When Cl1 Cs1 K1 O2 (Cm) is calculated with DFT (PBEsol), the Θ_D (elastic) is 167.8 K.